First-principles data

Compound & Case & Method & Remark & Passivation reaction energy (negative if exothermic) exchanging atoms with fcc Al and Si (Fermi level at mid-gap of amorphous Si3N4) [eV] \\
\hline
Si dangling bond (backed by two N and one O) with Al in place of the Si near the interface of SiO2 on Si3N4 & at a depth of 0.7 Å in amorphous Si$_{3}$N$_{4}$ from interface 2 & DFT-HSE06 & one site in one model; includes a wider rearrangement of the stack; a hybrid's energy for a metal is a doubtful reference; not checked against measurements & -1.97 \\